First-principles data

Ba2IrNiZn6 (R-3m), (10-10) surface, 7.6 Å film | r²SCAN+rVV10 | N(E) within ~0.2 eV of E<sub>F</sub>: 0.435 states/eV per atom
CuO<sub>2</sub> (R-3m, no. 166), nanosheet, 2 layers | PBEsol+D3(BJ) | N(E) within ~0.2 eV of E<sub>F</sub>: 1.188 states/eV per atom
Mo<sub>2</sub>V(001) surface (P2<sub>1</sub>/m, no. 11), 14.9 Å film | r²SCAN+SOC | N(E) within ~0.2 eV of E<sub>F</sub>: 0.655 states/eV per atom
GaCoZr(10-10) surface (P-62m, no. 189), 19.8 Å film | vdW-DF-cx | N(E) within ~0.2 eV of E<sub>F</sub>: 0.762 states/eV per atom